Simulation summary

We ran HSEsol on Al<sub>2</sub>PAs (P-4m2, tetragonal) ((001) plane strained biaxially by +4.5%, remaining dimensions unchanged) and found that its theoretical direct band gap is 1.947 eV.